Simulation summary

r2SCAN-D4//ωB97X-D3(BJ) gives the gas-phase ion-pair formation e⁻ + Mg(OH)(OEt) → Mg(OH)⁻ + OEt⁺ (rearranged) + e⁻ (remark: not checked against measurements) a thermochemical threshold Eth(0 K) of 9.18 eV.
B2GP-PLYP-D3(BJ)//ωB97X-D3(BJ) predicts that the gas-phase ion-pair formation e⁻ + Ga(tBu) → Ga⁺ + tBu⁻ + e⁻ (remark: not checked against measurements) has a thermochemical threshold Eth(0 K) of 8.29 eV.
CCSD(T)//ωB97X-D3(BJ) gives the reaction InH(OH₂)(g) + e⁻ → In(OH₂)⁺(g) + H⁻(g) + e⁻ (remark: not checked against measurements) a thermochemical threshold Eth(0 K) of 6.90 eV.
ωB97M-V//ωB97X-D3(BJ) predicts that the gas-phase dissociative electron attachment e⁻ + ZrCp2Me → ZrCp2⁻ + CH3 (remark: not checked against measurements) has a thermochemical threshold Eth(0 K) of 2.69 eV.
PBE0-D3(BJ)//ωB97X-D3(BJ) predicts that the gas-phase ion-pair formation e⁻ + CCl2Br2 → CClBr2⁺ + Cl⁻ + e⁻ (remark: not checked against measurements) has a thermochemical threshold Eth(0 K) of 7.17 eV.
B2GP-PLYP-D3(BJ)//ωB97X-D3(BJ) gives the gas-phase dissociative electron attachment e⁻ + NbOCl2 → NbOCl + Cl⁻ (remark: not checked against measurements) a thermochemical threshold Eth(0 K) of 1.39 eV.
PBE0-D3(BJ)//ωB97X-D3(BJ) gives the P(O)H⁻ + O dissociation channel of electron attachment to an isolated PO₂H molecule (remark: not checked against measurements) a thermochemical threshold Eth(0 K) of 4.55 eV.
PBE0-D3(BJ)//ωB97X-D3(BJ) predicts that the gas-phase dissociative electron attachment e⁻ + HfCp(NMe2) → Hf(NMe2) + Cp⁻ (remark: not checked against measurements) has a thermochemical threshold Eth(0 K) of 2.43 eV.
CCSD(T)//ωB97X-D3(BJ) predicts that the reaction CH₂I(g) + e⁻ → CH₂⁺(g) + I⁻(g) + e⁻ (remark: not checked against measurements) has a thermochemical threshold Eth(0 K) of 10.14 eV.
ωB97M-V//ωB97X-D3(BJ) predicts that the electron-attachment-induced cleavage of vapor-phase TaF(OH) into neutral Ta(OH) and the atomic fluorine anion (remark: not checked against measurements; a ground state's spin is unsure) has a thermochemical threshold Eth(0 K) of 3.20 eV.
r2SCAN-D4//ωB97X-D3(BJ) predicts that the gas-phase dissociative electron attachment e⁻ + AcOtBu → CH3C(O)OC(CH3)2⁻ + CH3 (parent molecule: tert-butyl acetate) (remark: not checked against measurements) has a thermochemical threshold Eth(0 K) of 2.96 eV.
r2SCAN-D4//ωB97X-D3(BJ) gives the gas-phase dissociative electron attachment e⁻ + SnMe(OH)2 → SnMe(OH)⁻ + OH (remark: not checked against measurements) a thermochemical threshold Eth(0 K) of 1.80 eV.
CCSD(T)//ωB97X-D3(BJ) predicts that the gas-phase dissociative ionization e⁻ + TeHPh → TePh⁺ + H + 2 e⁻ (remark: not checked against measurements) has a thermochemical threshold Eth(0 K) of 10.62 eV.
PBE0-D3(BJ)//ωB97X-D3(BJ) predicts that the gas-phase dissociative electron attachment e⁻ + NbCl4(NHMe) → NbCl4⁻ + NHMe (remark: not checked against measurements) has a thermochemical threshold Eth(0 K) of -0.01 eV.
B2GP-PLYP-D3(BJ)//ωB97X-D3(BJ) predicts that gas-phase formation of the bare Sb⁺ ion via e⁻ + Sb(SH) → Sb⁺ + SH + 2e⁻ (remark: not checked against measurements; an atom's spin-orbit lowering may be too small) has a thermochemical threshold Eth(0 K) of 10.95 eV.
r2SCAN-D4//ωB97X-D3(BJ) gives the gas-phase dissociative ionization e⁻ + EtOH → OEt⁺ (rearranged) + H + 2 e⁻ (parent molecule: ethanol) a thermochemical threshold Eth(0 K) of 10.56 eV.